Computed values

Zr5MoSb2 in I4/mcm by PBEsol -> formation energy -0.52 eV per atom
Cs3CrN3 in C2/m by r²SCAN -> formation energy -0.37 eV per atom
Ga2GeTe in I-42d by r2SCAN+rVV10 -> formation energy -0.22 eV per atom
Mg4HgIn in Amm2 by r²SCAN -> formation energy -0.14 eV per atom
KGaSnO4 in P2_1/m by r²SCAN -> formation energy -1.95 eV per atom
Sr4OI3Br3 in P63mc by r²SCAN -> formation energy -2.35 eV per atom
magnesium tetraborate in R-3 by r2SCAN+rVV10 -> formation energy -2.70 eV per atom
SrGeI4 in P2_1/m by r2SCAN+rVV10 -> formation energy -1.10 eV per atom